With r²SCAN, we obtain for the (021) facet of MoAl₄ (#8) (top layer Al, then Al and MoAl₂ and, on the other side, top layer Al, then Al and Al) an average surface energy of 1.54 J m⁻² and a mean direction-averaged surface stress (tensile positive) of 1.3 N/m.

Calculations on a neutral Rb vacancy in RbYbSb (P4/nmm) (Rb-rich) with r2SCAN+rVV10 yield a defect formation energy of 0.91 eV.

With HSE06, we obtain for the (100) facet of MnOF₂ (#14) (top layer O, then O, from the bulk band edges) an electron affinity χ of 5.23 eV.

Calculations on zinc-site manganese (Mn_Zn) in ZnGa₃ON₃ (#1) (site 1a at 0.49 0.5 0.5, in equilibrium with the phases into which the crystal would decompose) with r2SCAN with HSE06 band edges yield a defect formation energy E^f for a mid-gap Fermi level of 0.29 eV.